crystal  symmetry  system  functional  result
alpha-tellurium monoiodide  P$\bar{1}$, No. 2  two-dimensional (2D) nanosheet, 2 layers  PBE+D3(BJ)  ionization potential 5.4 eV
TiGeSi  Fdd2  (010) surface, 4.3 Å film  PET-OMat-S (machine-learned potential)  surface energy 1.4 J/m²